{"formula": "Ir diffusion within the Σ5 symmetric tilt grain boundary with (310) boundary plane and [001] tilt axis in fcc Rh", "xc": "RPBE", "remark": "the same calculation in r2SCAN missed its lab check", "migration barrier of the Ir interstitial or interstitialcy (along [001]) [eV]": 0.35}